DFT results

- LaRhIn5 (P4/mmm): r2SCAN phonon-limited resistivity at 300 K along the best direction 12.13 μΩ cm
- Ba$_{2}$GeTe$_{4}$ (P2$_{1}$/m): r2SCAN volume 38.9 Å³ per atom
- Ga$_{2}$Pd (Fm$\bar{3}$m): r2SCAN width of the hyperbolic range of photon energy 0.00 eV, chroma C* 16, lightness L* 84, redness a* 7, yellowness b* 15, least plasma energy over polarisations 8.66 eV
- As$_{2}$HgO$_{6}$ (P6$_{3}$/mcm), start: r²SCAN: G₀W₀@r2SCAN least direct gap by G0W0 from r2SCAN 3.31 eV, excess of the least direct gap over the band gap by G0W0 from r2SCAN 0.00 eV
- As$_{2}$CsIn$_{4}$ (I4/mmm): r2SCAN density 5.19 g/cm³, energy above competing phases 65 meV/atom, states at Fermi level 0.39 per eV per atom
- Si$_{3}$Sr$_{2}$Zn (Imm2): r2SCAN volume 23.2 Å³ per atom
- BaSSnTe (P4mm): r2SCAN+rVV10 with independent particles and HSE06's gap, where absorption reaches 1 per μm (remark: by direct transitions alone, 0.13 eV above the indirect gap) photon energy at which absorption reaches 1 per μm 0.90 eV
- TcSiP (C2/m): PBEsol rise of pressure for each kelvin at fixed volume and 300 K by PBEsol 3.48 MPa/K
- LiPt2Ga (Fm-3m): PBE lowest plasma frequency of any direction 6.48 eV, highest plasma frequency of any direction 6.48 eV, root-mean-square Fermi velocity 6.17 10⁵ m/s, resistivity times mean free path 9.1 10⁻¹⁶ Ω m², resistivity times mean free path, along the best axis 9.1 10⁻¹⁶ Ω m², resistivity times mean free path, along the worst axis 9.1 10⁻¹⁶ Ω m²
- lutetium trichloride (Cmcm): r2SCAN electronic permittivity 3.60
- Pd3Hg2O2 (R-3m): r2SCAN volume 17.8 Å³ per atom
- BaCdP2O7 (P-1): r2SCAN+rVV10 theoretical least direct gap 4.67 eV
- CsF$_{4}$Lu (Cmcm): r2SCAN net magnetic moment 0.00 μB per atom
- CaMgN$_{2}$Zn (P$\bar{3}$m1): r2SCAN static dielectric constant 18.1
- PPbSi (P$\bar{3}$m1): r2SCAN root-mean-square Fermi velocity 8.54 10⁵ m/s, difference between the highest and the lowest plasma frequency in r2SCAN 4.38 eV
- AlAs$_{2}$Na$_{3}$ (Ibam): r2SCAN+rVV10 largest stress-optic coefficient 29.94 per TPa, largest acousto-optic figure of merit for longitudinal sound 15.36 10⁻¹⁵ s³/kg, largest Brillouin figure n⁷p²/ρv 143 10⁻⁹ m² s/kg
- La$_{2}$MgO$_{4}$ (I4/mmm): r2SCAN density 6.36 g/cm³, energy above competing phases 41 meV/atom
- sodium hexafluorostannate(IV) (Fddd): r2SCAN+rVV10 formation energy -2.93 eV per atom
- B$_{2}$Co$_{2}$CrW (Pmn2$_{1}$), wavelength: 450, thickness: 10: PBEsol yellowness b* 3, chroma C* 3, share of sunlight that a flat surface absorbs 37 %, transmittance of daylight through a film 10 nm thick 15 %, width of the hyperbolic range of photon energy 0.00 eV, contrast of the reflectance between polarisations at 450 nm 11 points
- BiCsO$_{6}$Zr$_{2}$ (P4/mmm): PBE formation energy -2.50 eV per atom
- Ga$_{2}$Pt$_{2}$Y (I4/mmm): r2SCAN share of sunlight that a flat surface absorbs 32 %, plasmonic quality −ε1/ε2 at 633 nm 1.24, reflectance at 633 nm 72 %, transmittance of daylight through a film 10 nm thick 49 %
- Cs3RbKI5 (R3m): r2SCAN+rVV10 volume 44.2 Å³ per atom
- GeNbTh (P4/nmm): r2SCAN phonon-limited resistivity at 300 K along the best direction in r2SCAN 16.35 μΩ cm, ratio of the highest to the lowest resistivity by direction in r2SCAN 3.56, phonon-limited resistivity at 77 K by Ziman's formula in r2SCAN 3.79 μΩ cm, rise of the phonon-limited resistivity with temperature at 300 K in r2SCAN 0.36 % per K, Drude lifetime of the electrons at 300 K in r2SCAN 14.5 fs, plasma energy in r2SCAN 3.96 eV
- CeGaSbO6 (P312): r2SCAN formation energy -2.39 eV per atom
- Rb2CdSiTe4 (C2): r2SCAN+rVV10 density 4.46 g/cm³, cohesive energy 2.94 eV/atom
- CdK$_{2}$Na$_{2}$P$_{2}$ (R$\bar{3}$m), element: K: r2SCAN+rVV10, harmonic lowest optical phonon at Γ (negative if imaginary) by r2SCAN 53 cm⁻¹, highest phonon at Γ without the LO shift by r2SCAN 350 cm⁻¹, lowest phonon among the waves that double the cell (negative if imaginary) by r2SCAN 4 cm⁻¹, most imaginary phonon (negative, or 0 if there is none) by r2SCAN -15 cm⁻¹, top of the phonon spectrum by r2SCAN 388 cm⁻¹
- Lu2ZrF10 (P21): r2SCAN volume 17.9 Å³ per atom
- HfPbTl (P4/nmm): r2SCAN density 12.71 g/cm³, energy above competing phases 143 meV/atom, cohesive energy 3.69 eV/atom, states at Fermi level 0.54 per eV per atom
- O$_{4}$Pb$_{2}$Th (P$\bar{3}$m1): r2SCAN mean electron effective mass 0.53 electron masses
- H$_{2}$Li$_{3}$ (P6$_{3}$/mmc): rev-vdW-DF2 theoretical band gap 0.00 eV
- CaNiSiSr$_{2}$ (P$\bar{6}$m2): PBEsol net magnetic moment 0.00 μB per atom
- Na$_{2}$O$_{4}$TlY (P2/m): r2SCAN density 6.15 g/cm³, energy above competing phases 24 meV/atom, cohesive energy 4.57 eV/atom